α-cristobalite SiO2(101) surface with 4.9 single silanol groups per nm², O atom (in CH3O3Zn; bonded to 2 O) of the adsorbed product of the step O-ZnMe* + O3 → O-Zn(OOOMe)* (earlier: ZnMe2 binds at O-H and loses Me as CH4), surface coverage 0.61 nm⁻² by r²SCAN+rVV10 (remark: the product may have lower forms) → shortest O-O bond distance 1.43 Å, d_max(O–O) 1.46 Å, height along the surface normal, measured from the adsorbate-free slab's topmost heavy atom 2.7 Å